TiVRu4Ni2 (Cmmm) was studied in RPA@r2SCAN, where its enthalpy of mixing ΔH_mix from the P4/mmm end members VRu2Ni and TiRu2Ni equals -0.410 meV per atom.